Simulation summary

* (100)-oriented orthorhombic CaNi$_2$P$_4$ surface (space group Fddd), 3.8 Å thick: SevenNet-0 (machine-learned potential) surface energy 0.55 J/m2
* monoclinic CsGaO$_2$ (space group C2/m): SevenNet-0 (machine-learned potential) bulk modulus 96 GPa
* trigonal MgZn$_2$S$_2$Se (space group P3m1): HISS calculated widest gap near the Fermi level 3.381 eV, calculated gap between filled and empty levels 3.381 eV
* Fe2Pt3Ni3 (space group Pmmm), neutral H interstitial, 32-atom cell: r²SCAN+rVV10 density of states within about 0.4 eV of the Fermi level 0.627 states/eV per atom, spin polarisation near the Fermi level -60.23 %, net spin moment of the cell 41.13 μB, largest spin moment on one atom 3.436 μB
* V2AlC MAX phase (space group P63/mmc), Hf substituting for V, 1 in 16: HSE06 substitution energy 0.52 eV
* cubic Hf$_2$C (space group Fd$\bar{3}$m): MS-PBEl density of states within about 0.4 eV of the Fermi level 0.373 states/eV per atom
* cubic Zr$_4$Ru$_7$Si$_6$ (space group Im$\bar{3}$m), neutral Si antisite on the Ru site (SiRu) (12-fold site), 34-atom simulation cell: r2SCAN density of states within about 0.4 eV of the Fermi level 0.469 states/eV per atom
* rhombohedral Li$_2$SeI$_6$ (space group R$\bar{3}$), 2D sheet, 1 layer thick: HISS+SOC ionization energy 7.00 eV